{"formula": "gaseous TiCl3(NCO)", "case": "name: trichloro(isocyanato)titanium", "xc": "ωB97M-V//ωB97X-D3(BJ)", "remark": "not checked against measurements; unsure, as CCSD(T) disagrees", "anion vertical detachment energy [eV]": 3.65}